{"compound": "theta-Al2O3", "system": "aluminum-site vacancy paired with a calcium-on-aluminum substitution, in the lowest form on its migration path", "method": "HSE06", "remark": "depends on the cell's size; a rival form or path lies close; not checked against measurements", "minimum principal component of the elastic dipole tensor, charge state -4, Fermi level at the valence band maximum (positive for expansion) [eV]": -2.1, "P2 (principal elastic dipole components ordered P1 ≤ P2 ≤ P3, positive = expansive), q = -4, EF = E_VBM [eV]": 17.6, "largest principal value of the elastic dipole tensor in charge state -4 with the Fermi level at the VBM (positive for lattice expansion) [eV]": 36.5}
{"compound": "4H-SiC", "system": "scandium-on-silicon substitution paired with a carbon-on-silicon antisite defect, in its lowest form at each charge", "method": "r2SCAN", "remark": "not checked against measurements", "lowest principal elastic dipole moment at charge 0 (positive sign: defect expands the lattice) [eV]": -2.6, "intermediate principal elastic dipole component, charge 0 (sign convention: positive = expansive) [eV]": 2.2, "largest principal value of the elastic dipole tensor in charge state 0 (positive for lattice expansion) [eV]": 18.9}
{"compound": "m-HfO2", "system": "niobium-on-hafnium substitution paired with a calcium-on-hafnium substitution, in its lowest form at each charge", "method": "r2SCAN", "remark": "not checked against measurements", "minimum principal component of the elastic dipole tensor, charge state -1, Fermi level at the valence band maximum (positive for expansion) [eV]": 2.1, "P2 (principal elastic dipole components ordered P1 ≤ P2 ≤ P3, positive = expansive), q = -1, EF = E_VBM [eV]": 5.2, "largest principal value of the elastic dipole tensor in charge state -1 with the Fermi level at the VBM (positive for lattice expansion) [eV]": 9.8}
{"compound": "monoclinic Ga2O3", "system": "fluorine-on-oxygen substitution paired with a beryllium-on-gallium substitution, in its lowest form at each charge", "method": "HSE06", "remark": "the supercell may bias an open shell's anisotropy; not checked against measurements", "minimum principal component of the elastic dipole tensor, charge state +1, Fermi level at the valence band maximum (positive for expansion) [eV]": -8.8, "P2 (principal elastic dipole components ordered P1 ≤ P2 ≤ P3, positive = expansive), q = +1, EF = E_VBM [eV]": -5.2, "largest principal value of the elastic dipole tensor in charge state +1 with the Fermi level at the VBM (positive for lattice expansion) [eV]": -2.7}